In2Ga2AlP5 [C222] by PET-OMat-S+D3(BJ) (machine-learned potential) → shear modulus (Hill average) 39.20 GPa, Young's modulus (Hill average) 100.2 GPa, highest zone-centre vibration of the computed cell 432.3 cm⁻¹, energy relative to the Imm2 order 0.386 meV/atom, Poisson's ratio (Hill average) 0.278, Vickers hardness (empirical estimate) 5.920 GPa